First-principles data

Q: What does r²SCAN+rVV10 give for a Br atom occupying an I lattice site (Br_I) in AuI (space group Fddd, no. 70) (1 in 16)?
A: The a-axis lattice constant is 8.946 Å, the b-axis length is 9.538 Å, the c is 12.66 Å, the ⟨d⟩ from the doped site to its 2 NNs is 2.439 Å and the change in average atomic volume is -1.183 %.

Task: estimate the r2SCAN meta-GGA result for Mn substituting for Fe (next to 4 Co, 4 Fe and 4 Pd) in Fe5Co2Pd2Ni (space group P4/mmm) (10% Mn).
Answer: a-axis lattice constant 2.740 Å, c 16.59 Å, ⟨d⟩ from the doped site to its 12 NNs 2.635 Å and change in average atomic volume 0.817 %

Q: What does GGA-PBEsol give for MnAu2Ga (space group Fm-3m, no. 225)?
A: The a-axis lattice constant is 6.321 Å, the crystal density is 13.64 g/cm^3, the ⟨d_NN⟩ is 2.737 Å and the minimum distance between any two atoms is 2.737 Å.

Q: What does r2SCAN meta-GGA give for Ni7PdPt8 (space group I4/mmm) (middle pair)?
A: The a-axis lattice constant is 7.674 Å, the c is 14.58 Å and the shortest Pd···Pd pair distance d_min is 3.662 Å.

Task: estimate the r2SCAN meta-GGA result for Ca2Ti2SnO8 (space group C2/m, no. 12).
Answer: a-axis lattice constant 11.29 Å, b-axis length 6.105 Å, c 5.253 Å, crystal density 4.159 g/cm^3, ⟨d_NN⟩ 2.017 Å and conventional-cell β 111.2 deg

Task: estimate the r2SCAN meta-GGA result for a S atom occupying a Se lattice site (S_Se) in MgSeO4 (space group I-4, no. 82) (1 in 8).
Answer: a-axis lattice constant 5.345 Å, c 7.698 Å, ⟨d⟩ from the doped site to its 4 NNs 1.473 Å and change in average atomic volume -1.029 %

Task: estimate the r2SCAN meta-GGA result for a Mn atom occupying a vanadium lattice site (Mn_V) in V2W (space group Fd-3m, no. 227) (1 in 16).
Answer: a-axis lattice constant 6.942 Å, ⟨d⟩ from the doped site to its 6 NNs 2.407 Å and change in average atomic volume -0.849 %

Task: estimate the r2SCAN meta-GGA result for a W atom occupying a Pt lattice site (W_Pt) in A15 V3Pt (space group Pm-3n, no. 223) (1 in 8).
Answer: a-axis lattice constant 4.790 Å, ⟨d⟩ from the doped site to its 12 NNs 2.669 Å and change in average atomic volume 0.370 %

Q: What does r2SCAN meta-GGA give for a Ta atom occupying a Ti lattice site (Ta_Ti) in TiMo3 (space group Fm-3m, no. 225) (1 in 8)?
A: The a-axis lattice constant is 6.301 Å, the ⟨d⟩ from the doped site to its 8 NNs is 2.736 Å and the change in average atomic volume is 0.497 %.

Q: What does r²SCAN+D3(BJ) give for Bi2Sb4Te9 (space group P3m1, no. 156)?
A: The a-axis lattice constant is 4.315 Å and the c is 31.14 Å.

Q: What does r2SCAN meta-GGA give for a C atom occupying a N lattice site (C_N) (site 4 of 5) in Ga5AlN5P (space group Cm, no. 8) (20% C)?
A: The a-axis lattice constant is 12.43 Å, the b-axis length is 3.157 Å, the c is 7.975 Å, the ⟨d⟩ from the doped site to its 4 NNs is 2.011 Å and the change in average atomic volume is 1.024 %.

Q: What does r2SCAN meta-GGA give for a P atom occupying a Ge lattice site (P_Ge) in Si4C3Ge (space group Amm2, no. 38) (1 in 4)?
A: The a-axis lattice constant is 3.249 Å, the b-axis length is 6.609 Å, the c is 9.304 Å, the ⟨d⟩ from the doped site to its 4 NNs is 2.160 Å and the change in average atomic volume is -0.905 %.

Task: estimate the r2SCAN meta-GGA result for a N atom occupying a Te lattice site (N_Te) in Cu2AlTeSe2 (space group Cm, no. 8) (1 in 6).
Answer: a-axis lattice constant 6.786 Å, b-axis length 11.73 Å, c 6.577 Å, ⟨d⟩ from the doped site to its 4 NNs 1.927 Å and change in average atomic volume -4.952 %

Q: What does r2SCAN meta-GGA give for a Li atom occupying an Ir lattice site (Li_Ir) in IrAl3 (space group P63/mmc, no. 194) (25% Li)?
A: The a-axis lattice constant is 4.285 Å, the c is 7.775 Å, the ⟨d⟩ from the doped site to its 11 NNs is 2.677 Å and the change in average atomic volume is 1.063 %.

Task: estimate the r2SCAN meta-GGA result for a Sb atom occupying a Zn lattice site (Sb_Zn) in BaSrZnAs2 (space group Cmc21, no. 36) (1 in 6).
Answer: a-axis lattice constant 4.474 Å, b-axis length 17.62 Å, c 7.500 Å and change in average atomic volume 2.341 %

Task: estimate the r2SCAN meta-GGA result for a Cs atom occupying a Ba lattice site (Cs_Ba) in BaRh2Zn2 (space group I4/mmm, no. 139) (1 in 5).
Answer: a-axis lattice constant 4.522 Å, c 10.76 Å, ⟨d⟩ from the doped site to its 18 NNs 3.672 Å and change in average atomic volume 7.493 %

Task: estimate the GGA-PBEsol result for Co (space group Fm-3m, no. 225).
Answer: a-axis lattice constant 3.462 Å, crystal density 9.432 g/cm^3, ⟨d_NN⟩ 2.448 Å and mean Co–neighbor distance (12 nearest neighbors) 2.448 Å
When Co (Fm-3m) is measured, a = 3.544 Å (fcc, high-temperature phase) and the density is 8.7 g/cm³ (β, fcc (A1), 291 K).

Q: What does HSE06 hybrid DFT give for ordered In0.5Ga0.5Sb (space group I-42d, no. 122)?
A: The a-axis lattice constant is 6.351 Å, the c is 12.63 Å, the crystal density is 5.580 g/cm^3, the ⟨d_NN⟩ is 2.708 Å and the minimum distance between any two atoms is 2.668 Å.

Q: What does r2SCAN meta-GGA give for a Pb atom occupying a P lattice site (Pb_P) (site 4 of 4) in SrP3 (space group C2/m, no. 12) (1 in 24)?
A: The a-axis lattice constant is 11.70 Å, the b-axis length is 7.461 Å, the c is 8.676 Å, the ⟨d⟩ from the doped site to its 2 NNs is 2.644 Å and the change in average atomic volume is 2.346 %.

Task: estimate the r2SCAN meta-GGA result for a Zn atom occupying an Al lattice site (Zn_Al) (6-fold site) in Cu2Al3 (space group P-3m1, no. 164) (1 in 18).
Answer: a-axis lattice constant 4.102 Å, c 4.980 Å, ⟨d⟩ from the doped site to its 6 NNs 2.503 Å and change in average atomic volume -0.146 %

Q: What does GGA-PBEsol give for a Ge atom occupying a Ga lattice site (Ge_Ga) (site 2 of 3) in Tb2CoGa8 (space group P4/mmm, no. 123) (6.25% Ge) (remark: not the ground state)?
A: The a-axis lattice constant is 4.155 Å, the c is 10.92 Å, the ⟨d⟩ from the doped site to its 12 NNs is 2.958 Å and the change in average atomic volume is 0.157 %.

Q: What does r2SCAN meta-GGA give for Te substituting for Se (site 4 of 4) in MgCd2SSe2 (space group Cm) (1 in 12)?
A: The a-axis lattice constant is 15.66 Å, the b-axis length is 4.256 Å, the c is 10.11 Å, the ⟨d⟩ from the doped site to its 4 NNs is 2.769 Å and the change in average atomic volume is 1.280 %.

Q: What does r2SCAN meta-GGA give for ordered Zr0.25Ti0.75V2 (space group P3m1, no. 156)?
A: The a-axis lattice constant is 5.106 Å and the c is 8.044 Å.

Q: What does r2SCAN meta-GGA give for Hf3PtCu2Zn3 (space group P-62m)?
A: The a-axis lattice constant is 6.842 Å, the c is 3.595 Å, the crystal density is 12.01 g/cm^3, the ⟨d_NN⟩ is 2.605 Å and the minimum distance between any two atoms is 2.521 Å.